At the r²SCAN level, an Al–N defect pair (Al_Ge–N_Ge) in Ge-I (at the measured lattice, charge -2, atom: Ge with 1 N at 1.91 Å and 3 Ge at 2.44 to 2.55 Å, 1.9 Å from the defect) shows a ground-state q_Bader(Ge) of 0.52 e and a change in Ge Bader charge relative to the perfect crystal of 0.52 e.